Calculated properties

We ran ωB97M-V//ωB97X-D3(BJ) on gaseous CH3NNH2 (remark: not checked against measurements) and found that its adiabatic ionization energy is 6.99 eV.